Formula & Functional & Remark & Standard deviation over sites of the lowest single-hop barrier (charge +1, the proton moves to another O) [eV] \\
\hline
H_i in a-InGaZnO4 (quench rate 3 K/ps) & HSE06 (relaxed in HSE06) & a learned potential made the glass; not checked against measurements & 0.22 \\